Calculated properties

ordered In₀.₅Ga₀.₅Se, neutral indium-on-gallium antisite (In_Ga) in a sheet, cell size N_atoms = 48 / HSE03 / theoretical maximum bandgap in the neighbourhood of the Fermi energy 2.175 eV / theoretical occupied-unoccupied gap 2.175 eV
zinc cadmium mercury telluride Zn₂CdHg₃Te₆ in Cm, #8, (010) surface plane, 20.1 Å slab / DFT-r2SCAN / mean NN distance 2.708 Å / extent of the slab's atomic coordinates along the surface normal 18.71 Å / shortest nearest-neighbor distance 2.580 Å
AgInTe₂ (silver indium telluride) in R3m, #160 / revPBE / electronic density of states near the Fermi level (within about 0.2 eV) 0.448 states/eV per atom / average Fermi velocity 6.277 10⁵ m/s
ordered ZnSe₀.₂₅S₀.₇₅ in P4̄3m, #215, substitutional gallium impurity at the zinc site (Ga_Zn), 1 in every 16 substituted / DFT-PBEsol / a-axis lattice constant 5.452 Å / avg. dopant–NN distance (4 neighbors) 2.467 Å / lattice volume change on a per-atom basis 1.308 %